First-principles data

## isolated neutral Te–Pt atom pair, lowest state found, impact parameter b = 0, vs. E_cm
scalar-relativistic Hartree-Fock results
remark: not checked against measurements; lacks spin-orbit coupling, which matters here
apsis of the collision at 1 eV: 2.036 Å
apsis of the collision at 3 eV: 1.932 Å
apsis of the collision at 10 eV: 1.752 Å
apsis of the collision at 30 eV: 1.539 Å
apsis of the collision at 100 eV: 1.277 Å

## a-SiO2 slab with 4.1 surface OH per nm², reaction O-H* + ZrCp(NMe2)3 → O-Zr(C5H5)(NMe2)2* + HNMe2 (with further changes of bonds; ZrCp(NMe2)3 = (cyclopentadienyl)tris(dimethylamido)zirconium), 1.45 nm² supercell, gas pressure 10 Pa
transition-state theory on HSE06-D3(BJ)//r2SCAN+rVV10 results
remark: r2SCAN+rVV10 missed its lab check on sticking probabilities; an upper limit; no saddle was found; one patch of a glass that a learned potential made; the slab has a lower form
lg of the reactive collision probability at the surface at 250 °C: 0.0

## MeSO3H adsorbed on W(110), with half a layer of O in threefold hollows (2×1), coverage 0.88 per nm², reacted: split into CH4SO2 (on W) and O (on W), 1 S-O bond opened
vdW-DF2 results
remark: not checked against measurements; other products may be lower
reactive adsorption energy relative to the gas-phase molecule (negative = exothermic): -2.70 eV

## a-C:H network whose H atomic fraction is 36% (represented by C96H54), one HCl molecule, at the diffusion bottleneck of one model cell, within a ring of 25 carbon atoms, centred 1.47 Å from the nearest atom of the undistorted glass, with a closest contact of 1.94 Å between H and H
r2SCAN+rVV10 results
remark: the glass is a bond-switching model; for the intact gas, which may also react with the glass
hop length d over the migration barrier: 6.5 Å
max net atomic shift over the hop (glass atoms only): 0.3 Å
barrier height of that single hop above the higher of its two minima, at coarser numerical settings: 1.57 eV
E_m of that single hop from its lower-energy site (coarser settings): 2.06 eV

## gas-phase dissociative ionization e⁻ + AlCl(OMe) → Al(OMe)⁺ + Cl + 2 e⁻
B2GP-PLYP-D3(BJ)//ωB97X-D3(BJ) results
remark: not checked against measurements
thermodynamic threshold energy at 0 K: 11.59 eV

## gaseous Sc(triaz)3, triaz: 1,3-diisopropyltriazenido
PBE0-D3(BJ) results
distance from the central Sc to the ligand N atom: 2.193 Å
IAO net atomic charge on the central scandium atom: 1.27 e
atoms-in-molecules (AIM) charge of the central Sc atom: 2.12 e

## bare amorphous InGaZnO4 substrate, C atom (in CF; bonded to F, and to O and Ga of the surface) of reacted CF2 (split into CF (on Ga and O) and F (on Ga and Zn)), adsorbed at a surface density of 0.86 × 10¹⁴ per cm²
PBEsol ΔSCF on r2SCAN+rVV10 geometries results
remark: not checked against measurements; one small patch, and a learned potential made the glass; other products may be lower; less sure, as electrons probably drifted into a level that the hole pulls down
ΔBE(C 1s) vs. gas-phase CF2 (reference C bonded to 2 F): -3.26 eV

## clean TiN(100) vs. amorphous Si3N4 (4.3 NH2/nm², 4.3 NH/nm²), initial uptake of RuO4 after the inhibitor benzotriazole (100 Pa; a full layer wherever it stays), under 10 Pa of precursor
transition-state theory on rev-vdW-DF2//r2SCAN+rVV10 (no better than guessing on published processes) results
remark: this method missed its lab check on sticking probabilities; first steps on ideal surfaces, not a film's selectivity; one patch of a glass that a learned potential made; the slab has a lower form; this approach missed its lab check on selectivity; uptake on Si3N4 may be too low; uptake on TiN(100) is rough
log10(rate on TiN(100) / rate on Si3N4) at 150 °C: 3.1
log10(rate on TiN(100) / rate on Si3N4) at 250 °C: 2.2

## H interstitial in amorphous Ga-Zn-O (Ga:Zn = 1:5), structure 4, 150 atoms per cell, E_F = E_C, μ = ½E(H2)
HISS results
remark: a learned potential made the glass; the activation energy is too high, to judge by measurements
E_f + E_m (lowest formation energy, long-range migration barrier), q = +1: 0.68 eV

## wurtzite AlN alloyed with Sc at 4.17% of the cation sites, zero stress, one Al46Sc2N48 special quasirandom structure (SQS)
HSE results
open-circuit longitudinal sound velocity along the c axis: 10.83 km s⁻¹

## monoclinic (P21/c) ZrO2 with Sc on 3.12% of the cation sites and Nb on 3.12% of the cation sites, stress-free, one quasi-random Zr30ScNbO64 cell
r2SCAN+rVV10 results
mean Born charge of scandium: 4.03 e
mean Born charge of zirconium: 5.31 e
mean Born charge of niobium: 6.24 e
mean Born charge of oxygen: -2.65 e

## beta-Si3N4 in P63/m, #176, v(N)–Al(Si) complex, charge +1, spin 1/2, on the N site with 3 Si at a mean 1.73 Å, about Cs symmetry, nucleus: N with 2 Si at 1.72 Å and 1 Al at 1.77 Å, 3.21 Å from the atom with the most spin
r2SCAN on HSE06 geometries results
remark: this charge is never the stable one
C_Q(¹⁴N): -1.53 MHz
atomic spin population (Voronoi partitioning): 0.021 electrons

## polar orthorhombic (Pca21) Hf0.5Zr0.5O2 with Ga on 3.12% of the cation sites and F on 1.56% of the anion sites, stress-free, one quasi-random Zr16Hf15GaO63F cell, uniform polarization reversal with oxygen crossing the cation planes, through Pbcm
LDA results
remark: not checked against measurements
transition-state energy for polarization switching, relative to the initial polar state: 138.7 meV per formula unit
energy difference between the reversed and initial states at fixed dopant positions: -0.8 meV per formula unit
spontaneous polarization P_s (half the switched charge along c): 67.9 μC/cm²

## amorphous Si2N2O network, reaction Si-O + H2 → Si-H + H-O of one molecule with one Si-O bond, TS structure, for one Si–O bond (1.63 Å, Si–O–Si angle 120°) chosen for a low-lying TS, with 3 O and 1 N around the attacked Si and 2 Si around the leaving O
r2SCAN+rVV10 results
remark: a learned potential made the glass; the attacked bond doesn't fully break
imaginary vibrational frequency with the remaining glass atoms frozen: 1219 1/cm
Si···O separation of the attacked centre and the leaving atom: 1.80 Å
d(Si–H) between the attacked atom and the attacking atom from the molecule: 1.71 Å
distance d(H–H) between the molecule's attacking atom and the atom being transferred: 1.00 Å
leaving O–transferred H separation: 1.25 Å

## gaseous SiHCl3⁺, doublet, cation of: trichlorosilane (TCS)
ωB97X-D3(BJ) results
maximum Cl–Si–H valence angle: 118 degrees

## zincite (ZnO), Ag(Zn), charge +1, spin 1, about Cs symmetry, nucleus: Zn with 4 O at 1.95 to 2.03 Å, 3.24 Å from the atom with the most spin
DD-PBE0 on HSE06 geometries results
quadrupole coupling constant of ⁶⁷Zn: 15.0 MHz
atomic spin population (Voronoi partitioning): 0.004 electrons

## cleavage of adsorbed SiClN(CH3)2 into adsorbed SiN(CH3)2 and one Cl adatom on the Si-terminated (021) face of TiSi2 in the C49 structure (lattice constants ordered a < c < b)
r2SCAN+rVV10//rev-vdW-DF2 results
remark: not checked against measurements
ΔE_rxn (species adsorbed separately): -0.52 eV

## cyclo[C(C(C)(CH3))CHCHC(CH2)CHCH]* + O* → cyclo[C(C(C)(CH2))CHCHC(CH2)CHCH]* + OH* on Ru(0001)
rev-vdW-DF2 results
remark: this method missed its lab check; the barrier may be too low, as DFT didn't follow the whole path
barrier height from the separately adsorbed reactants: 1.53 eV

## FE Hf0.5Zr0.5O2(001) (Pca2_1) between Si-terminated CoSi2(001) plates with no voltage across them, 8 cation planes thick, ordered alloy, fluorite-type CoSi2 strained to fit the film, abrupt single-domain model, polarization counted from cubic fluorite, with 1 O removed for each outermost cation at its top interface, polarized toward the top interface
LDA on r2SCAN+rVV10 geometries results
remark: not checked against measurements; the electrode is strained by up to 5.1%
electron barrier shift ΔΦ_e at the upper interface (nonstoichiometric minus stoichiometric): -0.82 eV

## gas-phase dissociative electron attachment e⁻ + GaMe(PH3) → Ga(PH3)⁻ + CH3
ωB97M-V//ωB97X-D3(BJ) results
remark: not checked against measurements
thermodynamic threshold energy at 0 K: 2.40 eV

## reactant complex of the gas-phase ligand exchange Ir(acac)(CO)2 + Al(CH3)3 → Ir(CH3)(CO)2 + Al(acac)(CH3)2, singlet; acac: acetylacetonate
ωB97X-D3(BJ) results
relative entropy at 298 K and 1 bar (vs. separated reactants): -178.9 J/(mol K)
sum of Hirshfeld atomic charges Σq over the fragment from reactant 1: 0.32 e

## zincblende Si0.5Ge0.5 in F-43m, #216, C(i), atomically ordered alloy, global-minimum geometry for each charge state q
r²SCAN results
remark: not checked against measurements
(0/−1) charge transition level above the VBM: 0.58 eV
d(E_T − E_V)/dp, 0/-1 level: -6 meV/GPa
d[E_C − ε(0/-1)]/dP: -12 meV/GPa

## Au substituted at the Zr position in non-crystalline Zr61Ni39, average over sites
r²SCAN results
remark: not checked against measurements; a learned potential made the glass; only 1 site gave a value; sites were chosen for an easy hop of the host's atom
migration barrier into a neighboring Zr vacancy: 1.62 eV

## amorphous In-Ga-Zn oxide (In:Ga:Zn = 2:1:1), In atom (bonded to 5 O; to 6 O without the defect; 2.47 Å from the defect) at an O vacancy holding one H (charge +1; as H on metal; the missing O was bonded to 4 In; nearest metals In at 2.0 Å, In at 2.3 Å, In at 2.5 Å, In at 2.7 Å and In at 3.6 Å)
r²SCAN results
remark: not checked against measurements; a learned potential made the glass; without the cell's charged background, about 0.2 eV higher per unit of positive charge; with the core hole its sign may differ
initial-state contribution to the In 1s binding energy shift from the average over In atoms in the defect-free film: 0.77 eV
initial-state contribution to the In 1s binding energy shift, referenced to the same atom with no defect present: 0.50 eV